Computed values

At the r2SCAN level, aluminum nitride (P6₃mc) (wurtzite structure, in shear on (0001) along [2-1-10], other stresses relaxed) shows a bond distance r_Al–N (bond with the largest elongation, shear strain 17.5%) of 1.931 Å, a bond distance r_Al–N (bond with the largest elongation, shear strain 21%) of 1.941 Å, a bond distance r_Al–N (bond with the largest elongation, shear strain 24.5%) of 1.950 Å, a bond distance r_Al–N (bond with the largest elongation, shear strain 26.1%) of 1.953 Å, a bond distance r_Al–N (bond with the largest elongation, shear strain 28%) of 1.957 Å and a bond distance r_Al–N (bond with the largest elongation, shear strain 31.5%) of 1.961 Å.